According to HSE06+D3, Xe in Im-3m, #229 (+3.6% [001]/[110] shear strain) has an electron effective mass m* of 0.46 m₀.

According to LAK, IrIn2 in Fm-3m, #225 has a density of states within about 0.2 eV of the Fermi energy of 0.475 states/eV per atom and an avg. Fermi velocity vF of 8.507 10⁵ m/s.

At the LAK level, Ti3Ta3Si4 in Amm2 (remark: doubtful: it includes the strain energy of another functional's geometry) shows a ΔEf of -0.72 eV/atom.

According to PET-OMat-S (machine-learned potential), ordered Ba0.25Ca0.75S in Cmmm, #65 (remark: without LO-TO splitting) has a highest phonon wavenumber at q = 0 (without LO–TO splitting) of 270 cm^-1.

According to r2SCAN, Ag2CuIn2 in C2/m, #12 ((010) in-plane biaxial strain of -1.5%) has an average volume per atom of 18.4 Å3/atom.

According to r2SCAN, Nb4VRu5 in P4/mmm, #123 has a density of states within about 0.2 eV of the Fermi energy of 1.005 states/eV per atom.

According to B1WC, CaY2ZrO6 in R3, #146 has a theoretical VBM–CBM gap of 6.07 eV.

According to HSE06, Li2Au2SeS in C2/m (+1% biaxial strain in the (010) plane) has a ρ of 5.937 g cm⁻³, a ⟨dNN⟩ of 2.402 Å and a shortest bond length from Li to its first coordination sphere of 2.437 Å.

According to r2SCAN, SrLaAgZn in Cm, #8 has an average volume per atom of 29.5 Å3/atom.

According to MS1, ordered MoTe0.25S1.75 in R3m, #160 (remark: doubtful: it includes the strain energy of another functional's geometry) has a ΔEf of -0.74 eV/atom.

According to PBEsol, In5GaP4Sb2 in Pmm2, #25 has a ΔEf of -0.13 eV/atom.

At the HSE06 level, anatase (TiO2) (+0.75% [001]/[110] shear strain) shows a theoretical VBM–CBM gap of 3.70 eV. In experiments on unstrained TiO2 (anatase, I41/amd), the band gap is 3.2 eV (bulk).

According to PBEsol, Ba2TlNbO6 in C2/m has an average volume per atom of 14.8 Å3/atom.

At the N12 level, Hf2Co3Si4 in P-3m1, #164 shows a ΔEf of -0.51 eV/atom.

At the PBEsol level, NbZn4 in R-3m, #166 (lattice parameters set to NbAu4 values) shows a theoretical VBM–CBM gap of 0.00 eV.

According to PBEsol, Mn2Mo3Pt2Ni3 in P4/mmm (-1% biaxial strain in the (110) plane) has a cell parameter a of 2.679 Å, a lattice parameter c of 18.26 Å, a ρ of 12.22 g cm⁻³, a ⟨dNN⟩ of 2.566 Å, a shortest bond length from Mo to its first coordination sphere of 2.586 Å and a maximum distance from Mo to its first-shell neighbors of 2.772 Å.

At the LDA level, ZrPb in I41/amd, #141 shows a density of states within about 0.2 eV of the Fermi energy of 0.669 states/eV per atom and an avg. Fermi velocity vF of 3.766 10⁵ m/s.

According to SCAN, ScSbSeTe2 in R-3m has a density of states within about 0.2 eV of the Fermi energy of 0.143 states/eV per atom.

At the MS-PBEl level, Ta2TiMo5 in I4/mmm, #139 shows a density of states within about 0.2 eV of the Fermi energy of 0.676 states/eV per atom.

At the r2SCAN level, YRuH6 in C2/m, #12 shows a density of states within about 0.2 eV of the Fermi energy of 0.286 states/eV per atom.

According to PBEsol, A-La2O3 (+3.6% [0001]/[1-100] shear strain) (remark: doubtful) has an electron effective mass m* of 1.28 m₀.

According to HSE06, AgAlSe2 in P3m1 has a cell parameter a of 3.720 Å, a lattice parameter c of 7.142 Å, a ρ of 5.681 g cm⁻³ and a ⟨dNN⟩ of 2.548 Å. Experiment gives AgAlSe2 (chalcopyrite, I-42d) a density of 5.07 g/cm³ (X-ray).

According to r2SCAN, CoAl8 in I4/mmm, #139 (remark: doubtful: the cell is unstable against strain in DFT) has an elastic stiffness coefficient c11 of 111.3 GPa, an elastic stiffness coefficient c12 of 129.5 GPa, an elastic stiffness coefficient c13 of 81.62 GPa, an elastic stiffness coefficient c33 of 173.4 GPa and an elastic stiffness coefficient c44 of 31.32 GPa.

At the evGW@r2SCAN level, Cs3VTe4 in I-43m shows a theoretical VBM–CBM gap of 3.26 eV.

According to PET-OMat-S (machine-learned potential), Zr2Ti5C3N4 in R3m, #160 (+2.4% biaxial strain parallel to (0001), zero out-of-plane strain) has an E_strain of 21.65 meV/atom and an average in-plane normal stress (+ tensile, − compressive) of 12.83 GPa.

According to MACE-MPA-0 (machine-learned potential), MnCoGe in P63/mmc has a ΔEf of -0.22 eV/atom.

According to LDA, ScTe2 in Immm (+1.5% uniaxial strain along [010], other dimensions held) has a density of states within about 0.2 eV of the Fermi energy of 0.355 states/eV per atom.

According to PBEsol, Cs2NbI6 in Fm-3m, #225 ((110) in-plane biaxial strain of +1.2%) has an average volume per atom of 41.3 Å3/atom.

According to r2SCAN, La2Cr3Si in P63/mmc, #194 has a ΔEf of 0.37 eV/atom.

At the PBEsol level, GaAl5As6 in Pmm2, #25 ((001) in-plane biaxial strain of +2.4%) shows an average volume per atom of 23.4 Å3/atom.

According to G0W0+BSE, C2H6N10O2 in P-1 (at 1.5 GPa) has an electron–hole binding energy of the lowest direct excitonic state of 1.477 eV, an energy of the lowest optically active exciton of 5.019 eV and an index of refraction at 589 nm (excitons included) of 1.800.

At the PET-OMat-S (machine-learned potential) level, NbNi in Pmma, #51 shows a softest optical mode frequency at q = 0 (negative if unstable) of -37.26 cm^-1.